PBEsol predicts that Gd4BiSbO4 [P4/mmm] (1 + 1 superlattice) has a density of states within about 0.4 eV of the Fermi level of 0.150 states/eV per atom, a spin polarisation near the Fermi level of -9.90 % and a largest spin moment on one atom of 6.831 μB.

LDA+SOC gives Hf4AgHgN2 [#164] (2 + 2 superlattice) a density of states within about 0.4 eV of the Fermi level of 0.474 states/eV per atom.

LDA gives CdZn2BiSb [#156] (3 + 3 superlattice) a density of states within about 0.4 eV of the Fermi level of 0.293 states/eV per atom.

PBEsol gives CoAlSi [P4/nmm] a density of states within about 0.4 eV of the Fermi level of 0.516 states/eV per atom.

r2SCAN gives PdAuIn3 [#10] (1 + 1 superlattice) a density of states within about 0.4 eV of the Fermi level of 0.287 states/eV per atom.

SCAN predicts that HfTiTe4 [#12] has a density of states within about 0.4 eV of the Fermi level of 0.386 states/eV per atom.

HSE12 gives Ta2Te2Se3S3 [C2] (2 + 2 superlattice) a density of states within about 0.4 eV of the Fermi level of 0.225 states/eV per atom.

HSE06 gives Ti2Ni3 [#63] a density of states within about 0.4 eV of the Fermi level of 0.455 states/eV per atom.

r²SCAN+rVV10 predicts that TaNi [#51] has a density of states within about 0.4 eV of the Fermi level of 0.909 states/eV per atom.

PBEsol predicts that SrMg2Ge2 [#139] has a density of states within about 0.4 eV of the Fermi level of 0.362 states/eV per atom.

HSE06 predicts that TiTaRuNi3 [#160] has a density of states within about 0.4 eV of the Fermi level of 0.635 states/eV per atom.

MS1 predicts that FeCoZnSi [P4/mmm] (1 + 1 superlattice) has a density of states within about 0.4 eV of the Fermi level of 0.510 states/eV per atom.

r2SCAN predicts that Pt2Al [#139] has a density of states within about 0.4 eV of the Fermi level of 0.331 states/eV per atom, a shear modulus (Hill average) of 65.55 GPa, a Young's modulus (Hill average) of 178.8 GPa, an elastic constant C11 of 350.0 GPa, an elastic constant C12 of 120.2 GPa and an elastic constant C13 of 190.6 GPa.

HSE06 predicts that Ca4LaLuGe2N2 [#123] (1 + 1 superlattice) has a density of states within about 0.4 eV of the Fermi level of 0.034 states/eV per atom.

vdW-DF2 predicts that Mn2FeCo [#38] (1 + 1 superlattice) has a density of states within about 0.4 eV of the Fermi level of 1.340 states/eV per atom.

SOGGA11 gives Ni2Zn2Ge [P-3m1] a density of states within about 0.4 eV of the Fermi level of 0.472 states/eV per atom.